DFT results

Si (Fd-3m) with C on 3.12% of the Si sites (1.5×10²¹ cm⁻³), periodic array of neutral dopants, at the undoped r2SCAN lattice, no spin-orbit coupling by LAK on r2SCAN geometries (remark: not checked against measurements) => host-core-aligned shift of the valence band maximum (VBM) with doping 0.006 eV, valence-band-edge spectral weight after doping 93 %, C character of the VBM 2.7 %, CBM shift upon doping, with host-core alignment 0.016 eV, spectral weight retained by the conduction band edge 93 %, C share of the CB edge 3.3 %